{"compound": "(110) CoPd3 surface", "space_group": "No. 123", "system": "3.8 Å thick film", "method": "DFT (r2SCAN)", "⟨d_NN⟩ [angstrom]": 2.544, "slab thickness between the outermost nuclei [angstrom]": 1.926, "shortest interatomic distance d_min [angstrom]": 2.507}
{"compound": "(11-20) CuIr4RuW2 surface", "space_group": "No. 156", "system": "4.1 Å thick film", "method": "DFT (r2SCAN)", "⟨d_NN⟩ [angstrom]": 2.503, "slab thickness between the outermost nuclei [angstrom]": 2.696, "shortest interatomic distance d_min [angstrom]": 2.355}
{"compound": "(010) BaO6Ru2 surface", "space_group": "No. 55", "system": "10.1 Å thick film", "method": "DFT (r2SCAN)", "⟨d_NN⟩ [angstrom]": 1.967, "slab thickness between the outermost nuclei [angstrom]": 9.106, "shortest interatomic distance d_min [angstrom]": 1.780}
{"compound": "Ca3SnSe4", "space_group": "P4/mmm", "system": "(110) surface, 11.8 Å film", "method": "hybrid DFT (HSE06)", "⟨d_NN⟩ [angstrom]": 2.869, "slab thickness between the outermost nuclei [angstrom]": 9.051, "shortest interatomic distance d_min [angstrom]": 2.716}
{"compound": "(101) CuFe4Rh5 surface", "space_group": "No. 123", "system": "5.8 Å thick film", "method": "DFT (r2SCAN)", "⟨d_NN⟩ [angstrom]": 2.466, "slab thickness between the outermost nuclei [angstrom]": 5.130, "shortest interatomic distance d_min [angstrom]": 2.410}
{"compound": "(110) MnP-type palladium monogermanide surface", "space_group": "No. 62", "system": "9.1 Å thick film", "method": "DFT (r2SCAN)", "⟨d_NN⟩ [angstrom]": 2.454, "slab thickness between the outermost nuclei [angstrom]": 8.182, "shortest interatomic distance d_min [angstrom]": 2.385}
{"compound": "Mn4GaAl", "space_group": "Cmmm", "system": "(100) surface, 3.9 Å film", "method": "DFT (r2SCAN)", "⟨d_NN⟩ [angstrom]": 2.469, "slab thickness between the outermost nuclei [angstrom]": 3.338, "shortest interatomic distance d_min [angstrom]": 2.456}
{"compound": "(110) CoFeTaTi surface", "space_group": "No. 216", "system": "6.3 Å thick film", "method": "DFT (r2SCAN)", "remark": "doubtful", "⟨d_NN⟩ [angstrom]": 2.527, "slab thickness between the outermost nuclei [angstrom]": 4.412, "shortest interatomic distance d_min [angstrom]": 2.441}
{"compound": "Hf6Fe5Ni", "space_group": "Immm", "system": "(001) surface, 13.2 Å film", "method": "DFT-PBEsol", "⟨d_NN⟩ [angstrom]": 2.613, "slab thickness between the outermost nuclei [angstrom]": 11.08, "shortest interatomic distance d_min [angstrom]": 2.502}
{"compound": "CaI3Tl", "space_group": "No. 11", "system": "2D form, 1-layer slab", "method": "r²SCAN+rVV10", "⟨d_NN⟩ [angstrom]": 3.159, "out-of-plane distance between the outermost atoms [angstrom]": 4.493, "cell parameter a [angstrom]": 4.500, "unit-cell edge length b [angstrom]": 12.73}
{"compound": "LaYCrN4", "space_group": "P21/m", "system": "(110) surface, 7.6 Å film", "method": "DFT (r2SCAN)", "⟨d_NN⟩ [angstrom]": 1.893, "slab thickness between the outermost nuclei [angstrom]": 7.424, "shortest interatomic distance d_min [angstrom]": 1.705}
{"compound": "In4Sn", "space_group": "P4/nbm", "system": "(101) surface, 9.2 Å film", "method": "DFT (r2SCAN)", "⟨d_NN⟩ [angstrom]": 2.989, "slab thickness between the outermost nuclei [angstrom]": 7.997, "shortest interatomic distance d_min [angstrom]": 2.944}
{"compound": "(100) C2NNbTi2 surface", "space_group": "No. 107", "system": "9.2 Å thick film", "method": "DFT (r2SCAN)", "⟨d_NN⟩ [angstrom]": 2.081, "slab thickness between the outermost nuclei [angstrom]": 7.697, "shortest interatomic distance d_min [angstrom]": 1.999}
{"compound": "(001) AsBiSr surface", "space_group": "No. 63", "system": "10.8 Å thick film", "method": "DFT (r2SCAN)", "⟨d_NN⟩ [angstrom]": 2.909, "slab thickness between the outermost nuclei [angstrom]": 8.928, "shortest interatomic distance d_min [angstrom]": 2.419}
{"compound": "(11-20) Co3MoSi5 surface", "space_group": "No. 156", "system": "5.7 Å thick film", "method": "DFT (r2SCAN)", "⟨d_NN⟩ [angstrom]": 2.267, "slab thickness between the outermost nuclei [angstrom]": 3.969, "shortest interatomic distance d_min [angstrom]": 2.236}
{"compound": "(100) CuIr8 surface", "space_group": "No. 139", "system": "4.0 Å thick film", "method": "DFT (r2SCAN)", "⟨d_NN⟩ [angstrom]": 2.521, "slab thickness between the outermost nuclei [angstrom]": 2.492, "shortest interatomic distance d_min [angstrom]": 2.444}
{"compound": "Ti2Ag3", "space_group": "P4/nmm", "system": "(110) surface, 9.4 Å film", "method": "DFT (r2SCAN)", "⟨d_NN⟩ [angstrom]": 2.739, "slab thickness between the outermost nuclei [angstrom]": 7.422, "shortest interatomic distance d_min [angstrom]": 2.677}
{"compound": "(110) MnNb2Pd surface", "space_group": "No. 123", "system": "6.1 Å thick film", "method": "DFT (r2SCAN)", "⟨d_NN⟩ [angstrom]": 2.579, "slab thickness between the outermost nuclei [angstrom]": 4.084, "shortest interatomic distance d_min [angstrom]": 2.499}
{"compound": "Ni3Si4", "space_group": "R-3m", "system": "(11-20) surface, 3.6 Å film", "method": "DFT (r2SCAN)", "⟨d_NN⟩ [angstrom]": 2.287, "slab thickness between the outermost nuclei [angstrom]": 2.187, "shortest interatomic distance d_min [angstrom]": 2.246}
{"compound": "Ag6LaSr2", "system": "(10-10) slab, t_film ≈ 14 Å, surface ∥ parent {11-20}_hex, Cd replacing the outermost Ag", "method": "DFT-PBEsol", "⟨d_NN⟩ [angstrom]": 2.926, "out-of-plane distance between the outermost atoms [angstrom]": 12.07, "distance from a substituted site to the nearest host atom in the film [angstrom]": 2.800}
{"compound": "(11-20) BiCoCuSn surface", "space_group": "No. 156", "system": "8.1 Å thick film", "method": "DFT (r2SCAN)", "⟨d_NN⟩ [angstrom]": 2.533, "slab thickness between the outermost nuclei [angstrom]": 6.444, "shortest interatomic distance d_min [angstrom]": 2.487}
{"compound": "(110) Cu2PdY3 surface", "space_group": "No. 123", "system": "4.9 Å thick film", "method": "DFT (r2SCAN)", "⟨d_NN⟩ [angstrom]": 2.751, "slab thickness between the outermost nuclei [angstrom]": 2.559, "shortest interatomic distance d_min [angstrom]": 2.725}
{"compound": "(001) AlCu4 surface", "space_group": "No. 11", "system": "12.7 Å thick film", "method": "DFT (r2SCAN)", "⟨d_NN⟩ [angstrom]": 2.497, "slab thickness between the outermost nuclei [angstrom]": 11.36, "shortest interatomic distance d_min [angstrom]": 2.457}
{"compound": "(100) CoIr2Mo surface", "space_group": "No. 139", "system": "7.6 Å thick film", "method": "DFT (r2SCAN)", "⟨d_NN⟩ [angstrom]": 2.591, "slab thickness between the outermost nuclei [angstrom]": 5.693, "shortest interatomic distance d_min [angstrom]": 2.573}
{"compound": "(010) PSc3 surface", "space_group": "No. 62", "system": "12.4 Å thick film", "method": "DFT (r2SCAN)", "⟨d_NN⟩ [angstrom]": 2.644, "slab thickness between the outermost nuclei [angstrom]": 11.47, "shortest interatomic distance d_min [angstrom]": 2.600}
{"compound": "(311) CrIr3 surface", "space_group": "No. 221", "system": "3.4 Å thick film", "method": "DFT (r2SCAN)", "remark": "doubtful", "⟨d_NN⟩ [angstrom]": 2.528, "slab thickness between the outermost nuclei [angstrom]": 2.238, "shortest interatomic distance d_min [angstrom]": 2.503}
{"compound": "(11-20) CClGd2 surface", "space_group": "No. 166", "system": "5.5 Å thick film", "method": "DFT-PBEsol", "⟨d_NN⟩ [angstrom]": 2.466, "slab thickness between the outermost nuclei [angstrom]": 3.789, "shortest interatomic distance d_min [angstrom]": 2.292}
{"compound": "(001) O4TaZr surface", "space_group": "No. 14", "system": "7.9 Å thick film", "method": "DFT (r2SCAN)", "⟨d_NN⟩ [angstrom]": 1.976, "slab thickness between the outermost nuclei [angstrom]": 6.770, "shortest interatomic distance d_min [angstrom]": 1.857}
{"compound": "(100) CdHg3Se5Zn surface", "space_group": "No. 44", "system": "8.5 Å thick film", "method": "DFT (r2SCAN)", "⟨d_NN⟩ [angstrom]": 2.548, "slab thickness between the outermost nuclei [angstrom]": 7.046, "shortest interatomic distance d_min [angstrom]": 2.404}
{"compound": "Ca5PdAg4", "space_group": "P4/mmm", "system": "(101) surface, 10.6 Å film", "method": "DFT (r2SCAN)", "⟨d_NN⟩ [angstrom]": 3.012, "slab thickness between the outermost nuclei [angstrom]": 10.19, "shortest interatomic distance d_min [angstrom]": 2.817}
{"compound": "(100) CuNaTe3Zr surface", "space_group": "No. 62", "system": "14.7 Å thick film", "method": "DFT (r2SCAN)", "⟨d_NN⟩ [angstrom]": 2.797, "slab thickness between the outermost nuclei [angstrom]": 12.65, "shortest interatomic distance d_min [angstrom]": 2.601}
{"compound": "TiRuPtAl", "space_group": "P4mm", "system": "(110) surface, 4.4 Å film", "method": "DFT (r2SCAN)", "⟨d_NN⟩ [angstrom]": 2.502, "slab thickness between the outermost nuclei [angstrom]": 2.332, "shortest interatomic distance d_min [angstrom]": 2.429}